Simulation summary

At the LDA (VWN) level, HfPS (P4/nmm) shows a density of states within about 0.2 eV of the Fermi energy of 0.283 states/eV per atom.